Calculated properties

WC predicts that Hf3TaPd2 [P4mm] (on the lattice of Hf3ZrPd2) (remark: doubtful: the result may owe much to the strain of another method's geometry) has a density of states within about 0.2 eV of the Fermi level of 0.678 states/eV per atom.
HSE06 gives Pb$_2$TaO$_4$ [I4/mmm] (at 2 GPa) a density of states within about 0.2 eV of the Fermi level of 0.358 states/eV per atom.
LDA predicts that TiRuIrSn [I$\bar{4}$m2] has a density of states within about 0.2 eV of the Fermi level of 0.307 states/eV per atom and a mean Fermi velocity of 6.061 10⁵ m/s.
r2SCAN predicts that ordered W$_{0.5}$Mo$_{0.5}$Ru [Pmmm] has a density of states within about 0.2 eV of the Fermi level of 0.988 states/eV per atom, a mean Fermi velocity of 5.101 10⁵ m/s, a shear modulus (Hill average) of 129.7 GPa, a Young's modulus (Hill average) of 341.6 GPa, a Poisson's ratio (Hill average) of 0.317 and a longitudinal speed of sound in a polycrystal of 5.968 km/s.
HISS gives Sc$_3$As$_2$S [Immm] (at 20 GPa) a density of states within about 0.2 eV of the Fermi level of 0.183 states/eV per atom.
HSE06 predicts that Mn$_3$Cu [Pm$\bar{3}$m] (on the lattice of Mn3Pt) has a density of states within about 0.2 eV of the Fermi level of 0.233 states/eV per atom, a spin polarisation near the Fermi level of -34.01 % and a largest spin moment on one atom of 3.919 μB.
PBEsol predicts that In2Al2PSb3 [P3m1] has a density of states within about 0.2 eV of the Fermi level of 0.066 states/eV per atom, a shear modulus (Hill average) of 23.20 GPa, a Young's modulus (Hill average) of 60.50 GPa, an elastic constant C11 of 81.95 GPa, an elastic constant C12 of 38.38 GPa and an elastic constant C13 of 29.23 GPa.
HSE06 gives AgInTe$_2$ [P3m1] a density of states within about 0.2 eV of the Fermi level of 0.073 states/eV per atom.